First-principles data

InGa2AsTe3 [Cm] (temperature: 300, bands: hse06, carriers: holes, doping: 19) was studied in AMSET without the carriers' screening of phonons (r2SCAN's bands fitted to HSE06's, with spin-orbit coupling), where its Seebeck coefficient calculated with AMSET at 300 K and a hole concentration of 10¹⁹ cm⁻³ equals 204 μV/K.
ThOS [P4/nmm] (temperature: 300, carriers: holes, doping: 19) was studied in AMSET in r2SCAN with spin-orbit coupling, where its Seebeck coefficient calculated with AMSET at 300 K and a hole concentration of 10¹⁹ cm⁻³ equals 268 μV/K.
Within AMSET (r2SCAN's bands fitted to HSE06's, with spin-orbit coupling), BaPb3Ti4O12 [I4mm] (temperature: 300, bands: hse06, carriers: holes, doping: 19) is found to have a Seebeck coefficient calculated with AMSET at 300 K and a hole concentration of 10¹⁹ cm⁻³ of 185 μV/K, an AMSET power factor S²σ at optimal hole doping at 300 K of 4.2 μW/(cm K²) and a dimensionless figure of merit at 300 K, optimized over hole concentration, for an assumed phonon thermal conductivity of 0.11.
Zn₃Ga₂Se₆ [R3] was studied in AMSET (r2SCAN's bands fitted to HSE06's, with spin-orbit coupling), where its Seebeck coefficient calculated with AMSET at 300 K and a hole concentration of 10¹⁹ cm⁻³ equals 324 μV/K, its hole POP scattering rate at 300 K (undoped crystal) equals 84.0 per ps and its relative contribution of polar optical phonons to hole scattering in the pure crystal at 300 K equals 93 %.
LaHI2 [P63/mmc] (temperature: 300, carriers: holes, doping: 19) was studied in AMSET in r2SCAN with spin-orbit coupling, where its Seebeck coefficient calculated with AMSET at 300 K and a hole concentration of 10¹⁹ cm⁻³ equals 437 μV/K.
MgZnO₂ [P4/mmm] (temperature: 300, carriers: holes, doping: 19) was studied in AMSET in r2SCAN, where its Seebeck coefficient calculated with AMSET at 300 K and a hole concentration of 10¹⁹ cm⁻³ equals 408 μV/K.